Calculated properties

We ran r²SCAN on LiTiO(PO4) [Pnma, no. 62] and found that its density is 3.23 g/cm³, its energy above competing phases is -11 meV/atom and its cohesive energy is 5.82 eV/atom.